DFT results

Within r2SCANh, AlGa5As4Sb2 (P1) is found to have a calculated E_g of 1.23 eV.
In experiments on bulk SiC (3C, F-43m), the band gap is 2.2 eV (298 K). The (110) surface plane of beta-SiC (9.3 Å film, hydrogen-capped) was studied in LDA, where its calculated E_g equals 1.96 eV.
Within r²SCAN, the neutral antimony vacancy (site 5 of 6) in Sb2STe2 (P3m1) (45-atom cell, from the pure elements) (remark: doubtful: it includes the strain energy of another functional's geometry) is found to have a formation enthalpy of 1.39 eV.
Substitutional oxygen on the nitrogen site (next to 2 Sc and 4 Zr) in Zr3ScN4 (Pm-3m) (1 in 16) was studied in GGA-PBE, where its DOS within ~0.4 eV of E_F equals 0.309 states/eV per atom.